LuPt [Pm-3m] was studied in r2SCAN, where its solar absorption efficiency of a flat surface equals 32 %, its negative of the ratio of the real to the imaginary part of the permittivity at 633 nm equals 1.19, its R(633 nm) equals 68 % and its daylight transmittance at a film thickness of 10 nm equals 51 %.
SrSc2Te4 [P2/m] was studied in HSE06, where its computed minimum direct energy gap equals 0.93 eV.
Tl2InCrI6 [R-3] was studied in r²SCAN, averaged at 300 K, where its mean hole effective mass m_h* equals 0.87 m_e.
Within r2SCAN, PbZnF6 [R-3] is found to have a magnetization M of 0.00 Bohr magnetons per atom.